Calculated properties

| Formula | Functional | Remark | Adsorption energy from the free atom (negative if bound) [eV] |
|---|---|---|---|
| single Cu atom adsorbed on a pseudomorphic Ir bilayer on Ru(0001) | RPBE | the same calculation in r2SCAN+rVV10 missed its lab check on metal adatoms; the added element's arrangement is assumed | -2.858 |
| single Cu adatom on Cu(111) with a 3:1 Cu:Si mixed surface layer | RPBE | the same calculation in r2SCAN+rVV10 missed its lab check on metal adatoms; the added element's arrangement is assumed | -2.310 |
| single Cu adatom on one layer of pseudomorphic Ir on Rh(111) | DFT-PBEsol | the same calculation in r2SCAN+rVV10 missed its lab check on metal adatoms; the added element's arrangement is assumed | -3.542 |
| single adatom of Ru on W(110) with one quarter of its top-layer sites taken by In | DFT-PBEsol | the same calculation in r2SCAN+rVV10 missed its lab check on metal adatoms; the added element's arrangement is assumed | -7.068 |
| single Si adatom on θ-TaN(0001), with a full layer of NH in the places of the next N | r2SCAN+rVV10 | not checked against measurements; the program warned about an electronic state; the slab's magnetism may be an artefact; an idealized termination | -4.726 |
| single adatom of Ru on Mo(110) with one quarter of its top-layer sites taken by Mg | DFT-PBEsol | the same calculation in r2SCAN+rVV10 missed its lab check on metal adatoms; the added element's arrangement is assumed | -7.263 |
| single adatom of Ru on Ta(110) with one quarter of its top-layer sites taken by Ni | r2SCAN+rVV10 | this method missed its lab check on metal adatoms; the slab's magnetism may be an artefact; the added element's arrangement is assumed | -6.619 |
| a single W adatom on one layer of pseudomorphic Ag on Pt(111) | RPBE | the same calculation in r2SCAN+rVV10 missed its lab check on metal adatoms; the added element's arrangement is assumed | -2.024 |